According to DFT-LDA, ordered Mg₀.₅Cd₀.₅GeO₃ (space group R3, No. 146) has a computed band gap of 2.76 eV.